First-principles data

| Crystal | Space group | Theory | Result |
|---|---|---|---|
| W4PoO15 | P-1 | r2SCAN+U | shear modulus 63 GPa; Young's modulus 139 GPa |
| orthorhombic Li6Ba8Mg2NF23 | Pmmn | r²SCAN | energy of formation -3.65 eV per atom |